Computed values

Crystal; System; Theory; Average distance between the defect Be atom and 3 neighboring N atoms [Å]
GaN; Be–As complex (Be(Ga)–As(N)), Cs-symmetric defect, net charge 0; RPBE at r²SCAN's lattice; 1.721